Computed values

Q: What does r2SCAN+rVV10 give for epsilon-InSe?
A: The splitting of the top two valence bands is 1.05 eV.